DFT-r2SCAN gives AlHO4Sr3 (I4/mcm) a maximum polar-mode LO frequency ω_LO of 1062 cm^-1.

DFT-r2SCAN gives 3R β-CuSCN (R3m) a maximum polar-mode LO frequency ω_LO of 2207 cm^-1.

r²SCAN and r²SCAN+rVV10 predicts that Al2Mg2S2Se3 (P-3m1) has a maximum polar-mode LO frequency ω_LO of 578 cm^-1.

DFT-r2SCAN predicts that F13KSb4 (I-4) has a maximum polar-mode LO frequency ω_LO of 583 cm^-1.

DFT-r2SCAN predicts that K3Ge(OH)S3·H2O (P-1) has a maximum polar-mode LO frequency ω_LO of 3372 cm^-1.

DFT-r2SCAN gives Ge2N3Na (Cmc21) a maximum polar-mode LO frequency ω_LO of 996 cm^-1.

PBEsol+U predicts that O6RhRuSr (P312) has a maximum polar-mode LO frequency ω_LO of 627 cm^-1.

r²SCAN and r²SCAN+rVV10 predicts that vacancy-ordered double perovskite Cl6Cs2Pt has a maximum polar-mode LO frequency ω_LO of 330 cm^-1.